DFT results

Crystal & Symmetry & System & Functional & Remark & Result \\
\hline
β-Ga2O3 & C2/m & N on O's site next to interstitial Li, charge +1, spin 1/2, on the O site with 3 Ga at a mean 1.87 Å, about C1 symmetry, nucleus: Ga with 3 O at 1.84 to 1.87 Å and 1 N at 1.89 Å, 1.89 Å from the atom with the most spin & HSE06 & the isotropic part lacks core polarization & ⁶⁹Ga isotropic hyperfine coupling -124 MHz; dipolar hyperfine coupling T(⁶⁹Ga) (A∥ = A$_{iso}$ + 2T) 2.93 MHz \\
β-Si$_{3}$N$_{4}$ & - & Ge$_\text{Si}$-P$_\text{Si}$ complex, spin-polarized, total moment 0 μB at charge state -1 and 1 μB at charge state -2, not the lowest-energy structure but a metastable one at charge state -2 & HSE06 & it has rearranged away from the named sites; one charge is never the lowest (negative U); such values missed their lab check & ΔE$_{rel}$ at q = -1, initial geometry q = -2 1.52 eV; Huang–Rhys factor for lattice relaxation after the charge-state change -2 → -1, evaluated in charge state -1 35; ħΩ (charge -1, -1/-2 configuration coordinate) 39 meV; ħΩ (charge -2, -1/-2 configuration coordinate) 38 meV; free-to-bound emission linewidth at 0 K (hole capture in charge state -2) 0.65 eV \\
amorphous Ga-Zn oxide (Ga:Zn = 5:1) & - & O atom (bonded to 3 Ga; 3.43 Å from the defect) at an O vacancy (charge +2; the missing O was bonded to 3 Ga; nearest metals Ga at 1.8 Å, Ga at 2.0 Å, Ga at 2.4 Å, Ga at 3.2 Å and Ga at 3.2 Å) & HSE06 on r2SCAN geometries & such values missed their lab check; a learned potential made the glass & ¹⁷O QCC (C_Q) 4.52 MHz \\
Rh(hfac)(CO)2 adsorbed on Rh(111) precovered with 7.6 O per nm² & - & 1.57 nm² cell, hfac: hexafluoroacetylacetonate & r2SCAN+rVV10//rev-vdW-DF2 & the same calculation in rev-vdW-DF2 missed its lab check on clean surfaces; the layer rearranges into a higher form than its reference, and a lower one may exist; the layer has a lower arrangement that the search missed; the search may have missed a lower arrangement of the layer; the slab's lower magnetic state isn't used & adsorbate binding energy (negative = attractive) -2.48 eV; coverage-induced change in adsorption energy from the clean surface (positive if weaker) 1.78 eV \\
(10$\bar{1}$0) face of AlN whose topmost Al atoms each carry one NH$_{2}$ and whose topmost N atoms each carry one H & - & band of the Hf-N stretch of NH bonded to Al and Hf (mixed with the Hf-N stretch of NH2 bonded to Hf; one mode per cell) at the reacting site before the step N-H* + N-Hf(NH2)3* → (N)2Hf(NH2)2* + NH3 (earlier: HfCl4 binds at N-H and loses Cl as HCl, then NH3 replaces the grafted group's Cl with NH2, releasing HCl (three times)), cell area 0.9 nm² & GGA-PBEsol & not checked against measurements; another conformer than in r2SCAN+rVV10; less sure, as it couples to atoms that were held & IR band intensity per simulation cell (electric field along the surface normal) 1.5 km/mol \\
fluorinated monoclinic HfO2(-111), with 18.3 F per nm² & - & C atom (bonded to 3 H and C; C-C 1.52 Å) of intact adsorbed AlEt3, coverage 0.76 per nm² & PBEsol ΔSCF on r2SCAN+rVV10 geometries & not checked against measurements; the surface is metastable, as it has a lower form; partly dissociated, with a bond stretched by over 18%; a bond of the surface opens & C 1s core-level shift with respect to C bound to 3 H and one C in gas-phase triethylaluminum 0.23 eV \\
reaction IrCp(CO)2* → Ir(CO)2* + (Cp)* on Ir(111) precovered with 5.6 NH per nm² & - & surface cell area 1.61 nm² & optB88-vdW//rev-vdW-DF2 & the same calculation in rev-vdW-DF2 missed its lab check on clean surfaces' barriers; the layer rearranges into a lower form than its reference; the layer has a lower arrangement that the search missed; the barrier may be too high, as the path starts above the reactants' lowest state; counts from the reactant's rearranged layer; the top may be too high, as its layer is in a higher form than the reactant's; the search may have missed a lower arrangement of the layer; no saddle was found on the path & barrier along the proposed path, relative to the adsorbed reactant 2.53 eV \\
zinc indium gallium oxide (ZnInGaO$_{4}$) & R3m & Zr$_\text{In}$ defect, ordered structure, +1 charge state & r2SCAN + T-matrix & not checked against measurements; the defect's scattering is probably a little low; a charged defect's resonance can depend on the cell's size; the change in the bonds probably reaches beyond the atoms calculated; the real, disordered material conducts heat much less well & lowest phonon resonance frequency (sharp or broad resonance) in the scattering phase shifts 2.3 THz \\
clean (001) surface of anatase TiO$_{2}$ & - & etch step CHF3(g) → CF2 (near the surface, with no covalent bond to it) + F (on 1 Ti) + H (on 1 O), with the surface's Ti-O parted (CHF3 breaking its C-F bond), 1.28 nm² surface cell & r2SCAN+rVV10 & other bonds change too; the saddle covers only a later part of the step; the surface is metastable, as it has a lower form & ZPE correction to the activation energy from the adsorbed state -0.19 eV; ZPVE correction to the saddle-point energy relative to isolated reactants -0.15 eV \\
hydroxylated m-ZrO$_{2}$(001) at a bridging OH coverage of 7.5 nm⁻² & - & surface O atom (bonded to 2 Zr, and to Hf of the adsorbate; level with the adsorbate-free surface's top heavy atom; one of 2 alike) beside reacted Hf(NMe2)4 (turned into C8H26HfN4 (with H2 from the slab, on O)), adsorbed at an areal density of 0.93/nm² & r2SCAN on r2SCAN+rVV10 geometries & other products may be lower & Bader effective charge of oxygen in the ground state -1.29 e; QTAIM charge of O in the presence of the core hole, including the hole's charge -0.80 e; range of initial-state O 1s core-level shifts among like atoms (max − min) 0.32 eV \\
α-Al$_{2}$O$_{3}$ (0001) (hydroxylated, bridging OH: 15.3 nm⁻²) & - & C atom (bonded to 3 H and C; one of 4 alike) of intact adsorbed Ti(OEt)4, adsorbed at an areal density of 0.73/nm² & PBEsol ΔSCF on r2SCAN+rVV10 geometries & its lab check passed, but had no case like this & C 1s binding energy (referenced to the vacuum level of the adsorbate-free surface, calibrated to one measured line) 289.61 eV \\
adsorbate-free GaAs(110) & - & reaction PH3(g) → PH2* + H* (dissociative adsorption; PH2 goes to the Ga atom and H to the Bi atom) at two bonded surface atoms (bare Ga and bare Bi), 1.35 nm² surface cell & RPBE//r2SCAN+rVV10 & r2SCAN+rVV10 missed its lab check on barriers; a higher saddle may lie on the way & energy barrier measured from the adsorbed state 1.49 eV; E$_{TS}$ relative to separated reactants 1.35 eV; reverse barrier 0.67 eV \\
5-fold site on the GaF$_{3}$(01$\bar{1}$2) surface & - & ligand transfer F* + SiCl3(CH3) → Cl* + SiFCl2(CH3), which hands Cl to a top Ga atom (originally bonded to 5 F), 2.01 nm² surface cell & r2SCAN+rVV10 & the ligand ends on another atom & Cl-Ga distance after reaction between the atoms meant to be bonded 3.87 angstrom \\
N on O's site with added H near the interface of amorphous Al2O3 on β-Ga2O3(-201) & - & 5.9 Å into the β-Ga2O3 from interface 1 & HISS & one site in one model; shallow levels aren't counted; its depth differs with its charge & most stable charge state q with Fermi level at the valence-band maximum of β-Ga$_{2}$O$_{3}$ 1 e; stable charge state at E$_{F}$ = CBM of β-Ga$_{2}$O$_{3}$ 0.00 e \\
amorphous 4:2:3 indium-gallium-zinc oxide & - & O atom (of those within 4 Å) whose 1s level changes most at an O vacancy (charge +2) & LAK with a full core hole on r2SCAN geometries & such values missed their lab check; a learned potential made the glass; some sites aren't minima in HSE06; some sites include a lasting rearrangement of the glass & centre of gravity of the oxygen K-edge absorption spectrum over 528–548 eV, with 1 eV broadening and calibration to the measured peak of ZnO, averaged across the 3 sites with 3 In as bonded neighbours 538.06 eV; centre of gravity of the oxygen K-edge absorption spectrum in the range 528–548 eV (broadened by 1 eV, calibrated to the experimental ZnO peak), mean for the 3 sites with 3 In and 1 Zn nearest neighbours 538.10 eV; avg. O K-edge XAS ΔE$_{onset}$ (24 sites, ref. same atom without defect) -0.10 eV; shift of the O K-edge absorption threshold with respect to the same atom in the absence of the defect, minimum across 24 sites -1.66 eV; change in onset energy of an atom's O K-edge absorption on introducing the defect, highest of 24 sites 0.95 eV; SD (1σ) of the shift in O K-edge XANES onset energy over 24 sites 0.66 eV \\
hafnon (HfSiO$_{4}$) & - & Y$_\text{Hf}$-H$_\text{i}$ complex, charge -1, spin 1/2, about C1 symmetry, nucleus: Hf with 8 O at 2.09 to 2.33 Å, 4.07 Å from the atom with the most spin & r2SCAN on HSE06 geometries & this charge is never the stable one; the isotropic part lacks core polarization & Hf-177 isotropic HFCC 20.2 MHz; dipolar ¹⁷⁷Hf hyperfine coupling constant T (A∥ = a$_{iso}$ + 2T) 1.49 MHz \\
H$_{2}$O$_{2}$-mediated oxidation of the silicon model compound SiH(SiH$_{3}$)(OH)–H at the Si–H bond in aqueous solution & - & 3 more waters included explicitly, 1 mol dm⁻³ etchant, oxidation proceeds stepwise & r2SCAN-D4/SMD//B3LYP-D4 & this method missed its lab check & Gibbs free energy barrier at 25 °C (largest rise from the reactants or any preceding minimum) 68.6 kJ mol⁻¹; decadic logarithm of the Eyring–Polanyi rate per bond in s⁻¹ at 25 °C with etchant at 1 mol dm⁻³ 0.8 \\
amorphous 3:1:1 indium-gallium-zinc oxide & - & O atom (bonded to 1 In and 2 Ga; 3.79 Å from the defect) at interstitial H (charge -1; as H on metal; nearest metals Zn at 1.6 Å, Ga at 1.8 Å, In at 3.1 Å, In at 3.3 Å and In at 3.3 Å) & LAK on r2SCAN geometries & such values missed their lab check; a learned potential made the glass; usually not the lowest form at this charge & ¹⁷O QCC (C_Q) 4.42 MHz \\
amorphous In-Ga-Zn oxide (In:Ga:Zn = 10:1:1) & - & O atom (bonded to 3 In and 1 Ga; 3.68 Å from the defect) at interstitial H (charge -1; as a hydroxyl; nearest metals In at 2.5 Å, In at 2.7 Å, In at 2.8 Å, Ga at 2.8 Å and Ga at 2.9 Å) & r²SCAN & such values missed their lab check; a learned potential made the glass; it may ionize in a larger cell; metals trap two of the electrons, and in HSE06 such forms are almost never as stable as charge +1 & ¹⁷O QCC (C_Q) 3.10 MHz; electric field gradient asymmetry parameter 0.76 \\
adsorbate-free GaN(10$\bar{1}$0) & - & reaction AlCl3(g) → AlCl2* + Cl* (dissociative adsorption; AlCl2 goes to the N atom and Cl to the Ga atom) at two top atoms that face each other across a trough (bare Ga and bare N), 1.32 nm² surface cell & rev-vdW-DF2//r2SCAN+rVV10 & not checked against measurements & reactant adsorption energy (negative if bound) -3.05 eV; reaction energy ΔE, separated reactants → product -2.95 eV \\
the aqueous oxidation of the Si-Si bond of SiF3-Si(SiH3)(GeH3)2 (a cluster model of SiGe) by peracetic acid & - & 3 further explicit waters, etchant at 1 mol/L, multistep oxidation & r2SCAN-D4/SMD//B3LYP-D4 & this method missed its lab check & Gibbs free energy barrier at 25 °C (largest rise from the reactants or any preceding minimum) 31.0 kJ mol⁻¹; decadic logarithm of the Eyring–Polanyi rate per bond in s⁻¹ at 25 °C with etchant at 1 mol dm⁻³ 7.4 \\
Cs single atom + V_Se(top) in free-standing InSe monolayer & - & - & r2SCAN+rVV10 & not checked against measurements; may not be converged & energy barrier for penetration through the sheet from above, measured from the landing site 3.53 eV; activation energy for passing through the sheet from below, starting from the landing site 3.67 eV \\
the reaction SiClI3* → SiClI2* + I* on Si-terminated HfSi(210) (axes b < c < a) & - & - & rev-vdW-DF2 & not checked against measurements; an adsorbate has partly split; a pose with a barely broken bond is lower & reaction energy relative to isolated adsorbed species, without coadsorbate interactions -0.59 eV \\
bilayer of BiTeBr (Te-Bi-Br from the bottom) in AbC AcB stacking & - & site letters run upward through the stack, cations lowercase and anions uppercase & r2SCAN+rVV10 & - & perpendicular distance between facing atomic planes of neighbouring layers 3.189 angstrom; interlayer shear frequency ω$_{S}$ in the rigid-layer model 11.3 cm-1; ω$_{LBM}$ (rigid layers) 21.8 cm-1 \\
the gas-phase oxygen transfer RuCl2(CO)2 + N2O → RuOCl2(CO)2 + N2 & - & - & transition-state theory with Eckart tunneling on PW6B95-D3(BJ)//ωB97X-D3(BJ) & the same calculation in ωB97M-V missed its lab check on rates; a far lower saddle may exist & log₁₀ of the second-order rate constant (cm³ molecule⁻¹ s⁻¹) in the infinite-pressure limit at 100 °C -27.4; log₁₀ of the second-order rate constant (cm³ molecule⁻¹ s⁻¹) in the infinite-pressure limit at 200 °C -24.3; log₁₀ of the second-order rate constant (cm³ molecule⁻¹ s⁻¹) in the infinite-pressure limit at 300 °C -22.3; log₁₀ of the second-order rate constant (cm³ molecule⁻¹ s⁻¹) in the infinite-pressure limit at 400 °C -20.9 \\
fluorinated bixbyite In2O3(111), with 3.4 F per nm² & - & reaction In* + F* + NH3(g) → In(NH2)* + HF(g) at a top In atom (originally bonded to 3 O and 3 F), 1.78 nm² cell & ωB97M-V//r2SCAN+rVV10 & not checked against measurements & reaction energy of ligand uptake 0.56 eV \\
clean Mo(110) surface & - & band of the bend of CH bonded to two C and Mo (the lower in wavenumber of 2 such; one mode per cell) at the reacting site before the step C5H5* → C5H4* + H* (earlier: Cp is adsorbed alone), cell area 1.1 nm² & r2SCAN+rVV10 & such values missed their lab check in r2SCAN+rVV10 & vibrational frequency in the harmonic approximation 673 cm-1 \\
Be-Hf codoped zincblende GaN with 16.7% and 16.7% of the cations replaced, respectively & - & fully relaxed Ga$_{32}$Be$_{8}$Hf$_{8}$N$_{48}$ supercell, one special quasi-random structure & GGA-PBEsol & not checked against measurements; sensitive to the k-mesh or electronic state & energy relative to the wurtzite phase 19.0 meV per formula unit \\
interstitial H in amorphous In-Sb oxide (In:Sb = 5:1) & - & mean over sites & HSE06 + transition-state theory with r2SCAN prefactors & a learned potential made the glass; not checked against measurements; in r2SCAN it would probably ionise first at some sites & log10(rate/s⁻¹) at T = 100 °C, metal-bound H hopping to another metal by the lowest-barrier path, charge -1 5.8; log10(rate/s⁻¹) at T = 250 °C, metal-bound H hopping to another metal by the lowest-barrier path, charge -1 7.8; log10(rate/s⁻¹) at T = 400 °C, metal-bound H hopping to another metal by the lowest-barrier path, charge -1 9.0 \\
decomposition of surface-bound Ru(cyclo-CCHCHCHCH)(C$_{2}$H$_{5}$)(CO)$_{2}$ to adsorbed Ru(C$_{2}$H$_{5}$)(CO)$_{2}$ and adsorbed cyclo-CCHCHCHCH on ruthenium (10$\bar{1}$5) & - & - & harmonic transition-state theory on RPBE//rev-vdW-DF2 & an adsorbate's ring lies on the surface, and has nearly left its metal & lg(k$_{fwd}$/s⁻¹) at 200 °C 12.8; lg(k$_{fwd}$/s⁻¹) at 300 °C 12.9; lg(k$_{fwd}$/s⁻¹) at 400 °C 13.1 \\
gas-phase dissociative electron attachment e⁻ + Sc(allyl)3 → Sc(allyl)2 + allyl⁻ & - & - & PBE0-D3(BJ)//ωB97X-D3(BJ) & not checked against measurements & thermochemical reaction threshold ΔE(0 K) 2.41 eV \\
a-GaZnO (Ga:Zn = 2:1) & - & O atom (of a hydroxyl; neighbours Ga at 1.91 Å (which has 5 O), Zn at 1.94 Å (4 O); H at 0.975 Å; 0.97 Å from the defect) at interstitial H (charge +1; as a hydroxyl; nearest metals Zn at 2.3 Å, Ga at 2.4 Å, Ga at 2.9 Å, Zn at 3.0 Å and Ga at 3.1 Å), broadened by 1 eV, energy scale aligned to the experimental peak of ZnO & LAK with a full core hole on r2SCAN geometries & not checked against measurements; a learned potential made the glass; includes a lasting rearrangement of the glass & X-ray absorption cross-section σ at O K-edge peak 1 of 2 1.55 Mb; O K-edge XAS intensity at the top of peak 2 of 2 (as a cross section) 0.62 Mb \\